First-principles data

gas-phase reaction PbI4 → PbI3 + I by PBE0-D3(BJ) -> Pb-I bond length to the leaving ligand in the reactant 2.745 Å, total bond order to the leaving ligand (Wiberg-Mayer analysis) 0.87, relaxed force constant of the dissociating bond 136 N/m, Bader fragment charge of the leaving ligand before dissociation -0.26 e, electronic dissociation energy to unrelaxed fragments 183 kJ mol⁻¹